With ωB97M-V//r2SCAN+rVV10, we obtain for the reaction N-H* + Hf(NMe2)4 → N-Hf(NMe2)3* + HNMe2 (first ligand exchange) on aminated monoclinic HfO2(001), with 3.8 bridging NH2 and 3.8 bridging OH per nm² (1.06 nm² cell) (remark: r2SCAN+rVV10 missed its lab check on barriers) an activation barrier (from the adsorbed state) of 0.80 eV, a transition-state energy (relative to the separated reactants) of -1.06 eV, a reverse barrier (from the adsorbed products) of 0.84 eV and an overall barrier (largest rise from any state to a later one, desorption included) of 0.80 eV.
With r2SCAN+rVV10//rev-vdW-DF2, we obtain for CHCCH(ads) on Ru(101̄1) (remark: the same calculation in rev-vdW-DF2 missed its lab check) a formation energy (against CH4(g) and H2(g)) of 2.46 eV.
With HSE06+D3(BJ)//r2SCAN+rVV10, we obtain for 6-atom Sb nanocluster on ML h-BN (unreacted with the surface) (remark: the same calculation in r2SCAN+rVV10 missed its lab check) an energy of the heaped or upright form less the flat-lying form of -2.02 eV.
With rev-vdW-DF2, we obtain for the band of the O-C stretch of CH3 bonded to O (one mode per cell) at the reacting site after the step N-H* + Hf(MeCp)2Me(OMe) → N-Hf(MeCp)2(OMe)* + CH4 on β-Si₃N₄(0001) with 6.0 NH₂/nm² and 6.0 NH/nm² (1.5 nm² cell) (remark: such values missed their lab check in r2SCAN+rVV10; the product may have lower forms) a harmonic wavenumber of 1111 cm-1.
With r2SCAN, we obtain for orthorhombic PbIn₄Sr₃ (space group Cmcm) (axes a < b < c) a lattice constant a of 5.124 Å, a lattice constant b of 11.878 Å and a lattice constant c of 16.629 Å.
With scalar-relativistic r2SCAN, we obtain for the In–Ba pair (neutral atoms, isolated) (lowest electronic state found, relative to the separate atoms) (remark: not checked against measurements) an interaction energy (2.4 Å apart) of 1.094 eV, an interaction energy (2.6 Å apart) of -0.242 eV and an interaction energy (2.8 Å apart) of -0.917 eV.
With DD-PBE0, we obtain for N on O's site in amorphous Ga2O3 (at an O site originally bonded to Ga at 1.86 Å, Ga at 1.86 Å, Ga at 1.91 Å) (remark: a learned potential made the glass; not checked against measurements, and a related check on crystals missed; one site in one model; includes a lasting rearrangement of the glass) a transition level below conduction band (+1/-1) of 1.75 eV and a transition level above valence band (+1/-1) of 3.23 eV.
With CCSD(T)//ωB97X-D3(BJ), we obtain for the gas-phase dissociative electron attachment e⁻ + 4-MeC6H4NH2 → C6H6N⁻ (SMILES Nc1cc[c]cc1) + CH3 (parent molecule: 4-methylaniline) (remark: not checked against measurements) a thermochemical threshold energy at 0 K of 3.36 eV.
Calculations on vacancy-compensated Ba-doped HfO₂ (monoclinic, P21/c) with 3.12% Ba on cation sites and 1.56% vacancies on O sites (clamped to the polar phase's (001) plane at -3% biaxial strain, in its own lowest orientation, one quasi-random Hf31BaO63 cell) with HSE06 on r2SCAN+rVV10 geometries (remark: not checked against measurements) yield a calculated band gap (counting any defect levels) of 5.7 eV.
With harmonic transition-state theory on r2SCAN+rVV10//rev-vdW-DF2, we obtain for the decomposition of chemisorbed or physisorbed AlH₃Cl to surface-bound AlH₃ and Cl on Al/Ir-terminated IrAl(110) (remark: the same calculation in rev-vdW-DF2 missed its lab check on barriers; a bond is so stretched that an adsorbate may be little more than its pieces) a log10 of the forward rate constant in s⁻¹ (200 °C) of 5.4, a log10 of the forward rate constant in s⁻¹ (300 °C) of 6.8, a log10 of the forward rate constant in s⁻¹ (400 °C) of 7.7 and a log10 of the backward rate constant in s⁻¹ (300 °C, per site at unit coverages) of 9.5.
With r2SCAN, we obtain for Hf diffusion by exchange with a vacancy in cubic nickel monoaluminide (NiAl) (space group Pm3̄m) (on Al's site, paired with a vacancy of Al) (remark: this method missed its lab check; an upper bound) an activation energy of diffusion at a fixed vacancy concentration of 1.79 eV.
Calculations on interstitial Ru in amorphous Hf₄₁Si₁₁N₄₈ (relaxed from the largest voids, mean over sites) with PBEsol on r2SCAN geometries (remark: not checked against measurements; a learned potential made the glass) yield a solution energy (against bulk Ru) of -0.09 eV.
With LAK on r2SCAN geometries, we obtain for a Zn atom (bonded to 5 O at 1.93 to 2.47 Å) in amorphous InGaZnO_x (In/Ga/Zn molar ratio 1/3/2) (defect-free, quenched sample 3) (remark: such values missed their lab check; a learned potential made the glass) a quadrupole coupling C_Q of ⁶⁷Zn of 22.1 MHz.
With r2SCAN+rVV10, we obtain for the removal of one surface atom as CH4(g) on 4H-SiC(0001), with one H on each top Si atom, after adsorbing 4.1 H per nm² (0.98 nm² cell) (remark: not checked against measurements; a rebuilt layer, which a real surface needn't reach; an upper bound; on the hexagonally stacked one of this polytype's two terraces) a removal energy (at the easiest site found, with any ligands taken from the surface) of 1.81 eV.
With HSE06, we obtain for V_O near the SiO₂/Si₃N₄ interface (0.4 Å into the amorphous Si3N4 from interface 2, at a site bonded to 2 Si) (remark: one site in one model; this method missed its lab check) an effective correlation energy U (charge +1) of -1.10 eV.
Calculations on the gas-phase reaction RhCl₃ + CH₃OH → Rh(CH₃O)Cl₂ + HCl with collision-limit rate theory on PW6B95-D3(BJ)//ωB97X-D3(BJ) (remark: the same calculation in ωB97M-V missed its lab check on rates; no saddle was found, and the real rate may be far lower; a ground state's spin is unsure) yield a log10 of an upper bound on the rate constant in cm³ molecule⁻¹ s⁻¹ (100 °C, high-pressure limit) of -12.6, a log10 of an upper bound on the rate constant in cm³ molecule⁻¹ s⁻¹ (200 °C, high-pressure limit) of -12.0, a log10 of an upper bound on the rate constant in cm³ molecule⁻¹ s⁻¹ (300 °C, high-pressure limit) of -11.6 and a log10 of an upper bound on the rate constant in cm³ molecule⁻¹ s⁻¹ (400 °C, high-pressure limit) of -11.4.